Simulation summary

1. Al2Cu3Pd3 (space group Pmmm): r2SCAN volume-normalized absorption cross section of a small nanosphere in water (400–700 nm) 21 μm²/μm³, volume-normalized absorption cross section of a small nanosphere in water (700–1350 nm) 4.5 μm²/μm³